Simulation summary

hafnium gallium nitride Hf2GaN (R-3m), (11-20) face, 9.5 Å film by mBEEF → work function 3.44 eV
Ca2Fe2Ge2N (C2/m) by HSE06 → calculated band gap 0.00 eV
magnesium cadmium zinc selenide MgCdZnSe3 (P3m1), (11-20) face, 4.2 Å film by TASK → calculated band gap 3.92 eV
NbW (Fd-3m), (111) surface, 18.5 Å film by HSE06 → work function 3.59 eV
In5P2Sb3, (010) film, about 9 Å thick (on the ordered crystal's own axes), with Ga for the outermost In by BEEF-vdW → work function 4.75 eV
V-Pd-Cu compound VPd3Cu2, (101)-oriented film, about 13 Å thick ({301} on the underlying tetragonal axes), with Au for the outermost Cu by PBEsol → work function 4.85 eV
europium rhodium aluminum germanide EuRhAl4Ge2 (P4/mmm) by PBEsol → density of states N(E) averaged over approximately EF ± 0.4 eV 0.649 states/eV per atom, spin polarization near the Fermi level 64.18 %, largest single-site spin moment (m_max) 6.528 Bohr magnetons
Ta-W compound Ta3W (R-3m), neutral Vac_W, 32-atom cell by HSE06 → density of states N(E) averaged over approximately EF ± 0.4 eV 0.846 states/eV per atom
barium rhodium oxide Ba4RhO6 (I4/mmm), neutral Vac_O (next to 2 Rh), 33-atom cell by PBEsol → density of states N(E) averaged over approximately EF ± 0.4 eV 0.385 states/eV per atom
Fe5Al6 (Immm) by PBEsol+SOC → net spin moment 0.38 μB per atom
InKGe2O6 (C2/c), P_O (site 2 of 3), 1 in 24 by r²SCAN → a 10.41 Å, lattice constant b 9.558 Å, cell parameter along the c axis 5.775 Å, doped-site bond distance d_avg, averaged over the 2 nearest neighbours 2.239 Å, change in cell volume per atom 2.759 %
ZrRu3C (Pm-3m), Y substituting for Zr, 1 in 8 by PET-OMat-S (machine-learned potential) → substitution energy E_sub 0.28 eV
zirconium titanium oxide ZrTiO4 (Pmn21) by PBEsol → average volume per atom 12.8 Å3/atom
Nb-Pd-Cu compound NbPd6Cu (P4/mmm), neutral Vac_Pd (next to 4 Nb and 8 Pd), 32-atom cell by rev-vdW-DF2 → density of states N(E) averaged over approximately EF ± 0.4 eV 0.728 states/eV per atom
Ti4SbN2S (P-6m2) by HSEsol → calculated band gap 0.00 eV
Cu2MoSe4 (I-42m), sheet, 1 layer by rVV10 → E_vac − E_VBM 5.29 eV
zirconium antimonide ZrSb (Cmcm), neutral Vac_Sb (9-fold site), 36-atom cell by HSE06 → density of states N(E) averaged over approximately EF ± 0.4 eV 0.458 states/eV per atom
CuC2NH2Br, Te_Br in a sheet, 16.7% Te by r²SCAN (remark: doubtful) → E_vac − E_VBM 4.41 eV
Ba5O4 (I4/m), (100) surface, 8.7 Å film by r2SCAN+D3(BJ) → work function 2.15 eV
Zn2Mg4S4TeSe (Cm) by HSE06 (remark: doubtful: it includes the strain energy of another functional's geometry) → formation energy referenced to the Cmc21 phases of Mg2ZnS2Se and Mg2ZnS2Te 4.214 meV atom⁻¹
manganese zirconium tungsten oxide Mn2ZrWO8 (Cmmm), (100) face, 9.7 Å film by r²SCAN (remark: not the ground state) → net spin moment 0.67 μB per atom
calcium scandium zinc sulfide Ca3Sc3ZnS8 (R-3m), Te_S (6-fold site), 1 in 16 by MVS → density of states N(E) averaged over approximately EF ± 0.4 eV 0.229 states/eV per atom
Hf2Pt2S3Se5 (P3m1), neutral Pt vacancy (next to 6 Se), 48-atom cell, from the pure elements by LDA (remark: doubtful: it includes the strain energy of another functional's geometry) → defect formation energy 3.20 eV
Zn3Hg3Se2Te4 (Cm), neutral Vac_Se (site 1 of 2), 36-atom cell, from the pure elements by r2SCAN+rVV10 → defect formation energy 1.83 eV